Computed values

r²SCAN run on PtSn2 (I4/mcm) finished: ρλ along the c-axis = 16.22 10⁻¹⁶ Ω m²
r²SCAN run on hexagonal AgCu2Sn2 (P-6m2), in the unit cell of PdCu2Sn2 finished: ρλ along the c-axis = 11.97 10⁻¹⁶ Ω m²
r²SCAN run on CaAu2Ga3 (P6/mmm) finished: ρλ along the c-axis = 12.18 10⁻¹⁶ Ω m²
r²SCAN run on tetragonal LuZr2N3 (I4/mmm) finished: ρλ along the c-axis = 16.53 10⁻¹⁶ Ω m²